| Formula | Space group | Case | Functional | Remark | Computed band gap [eV] | observed |
|---|---|---|---|---|---|---|
| Cs2LiTlCl6 | No. 225 | +1.5% biaxial strain parallel to (001), zero out-of-plane strain | GGA-PBEsol | - | 1.57 | - |
| MAX-phase Zr2InN | - | +2% biaxial strain parallel to (11-20), zero out-of-plane strain | GGA-PBEsol | - | 0.00 | - |
| KNa2TlBr3Cl | No. 6 | - | r²SCAN | - | 3.88 | - |
| zinc-blende CdTe | F-43m | +3% shear strain between [001] and [110] | MN15 | - | 2.33 | unstrained CdTe (F-43m): band gap = 1.45 eV (bulk) |
| Cs2Ge2TeSeS4 | P1 | - | r²SCAN | - | 1.91 | - |
| Ga4P3Sb | R3m | - | HISS+SOC | - | 0.56 | - |
| Al5P2As2Sb | No. 160 | at 6 GPa | PBE0 | - | 1.31 | - |
| MgInGaO4 | No. 160 | -3% biaxial strain parallel to (0001), zero out-of-plane strain | GGA-PBEsol | - | 2.46 | - |
| silver niobate | No. 99 | - | M06-SX | - | 3.45 | AgNbO3 (perovskite): band gap = 2.7 eV (approximate value) |
| CdCu2GeTeSe3 | No. 8 | - | GGA-PBEsol | - | 0.00 | - |
| HfAuIn | No. 63 | - | HSE | - | 0.00 | - |
| MgHgZn2S4 | P-4m2 | - | HISS | - | 2.89 | - |
| Hf2AgNi3Al2 | No. 115 | - | HISS+SOC | - | 0.00 | - |
| CsKO2 | No. 15 | - | r²SCANh | - | 3.32 | - |
| thortveitite-type indium disilicate | - | uniaxially strained by +1% along [001] | DD-PBE0 | doubtful: the step to a band edge, which was taken from another method's bands, may not hold here | 6.19 | - |
| Sn2PtS3Se3 | No. 8 | under biaxial strain of +1% in the (001) plane | HSE | - | 1.57 | - |
| TmBi2Se4Br | P4/mmm | - | HSE | - | 0.00 | - |
| HfPtS2 | R-3m | - | LDA | - | 0.00 | - |
| Rb4Li2BiSb | No. 38 | uniaxially strained by -1.5% along [001] | HSE12 | - | 1.25 | - |
| VSe2 | R-3m | on the lattice of TaSe2 | HSE06+D3(BJ) | - | 0.00 | - |
| Zn2CdHgS3Se | Pm | +2.4% biaxial strain in the (001) plane | MGGAC | - | 1.60 | - |
| Rb2BaSrI6 | No. 146 | - | GGA-PBEsol | - | 4.02 | - |
| Be2Pb2P3Sb | No. 5 | lattice parameters set to Be2Sn2P3Sb values | LAK | - | 0.00 | - |
| ZrCdCu | No. 187 | - | MS-PBEl | - | 0.00 | - |